1. Au3CaGe in I4mm, No. 107: r2SCAN meta-GGA cell volume per atom 21.2 Å³ per atom
2. BeZnS2 in Cm, No. 8: r2SCAN meta-GGA b-axis hole effective mass 0.51 mₑ, valence-band hole effective mass at an angle of 14° to a 1.4 mₑ, effective hole mass along a direction tilted 14° from the normal to the a–b plane 1.8 mₑ
3. Au3TaPo4 in P-43m, No. 215: r2SCAN+rVV10 theoretical smallest same-k valence-to-conduction gap with SOC 0.74 eV
4. Sn3Bi2Se6 in R-3m, No. 166: r2SCAN+rVV10 electron effective mass 0.22 mₑ